First-principles data

1. Th4N2Bi2SO (space group C222): PBE0 (remark: doubtful: it includes the strain energy of another functional's geometry) enthalpy of mixing ΔH_mix from the I-4m2 end members Th2NBiO and Th2NBiS -25.62 meV/atom